Computed values

cubic Ba₂PtTe (Fm3̄m, cubic) / r²SCAN / r2SCAN high-frequency relative permittivity 11.07
monoclinic ScAl₇N₈ (Cm, monoclinic) / r²SCAN / r2SCAN high-frequency relative permittivity 4.52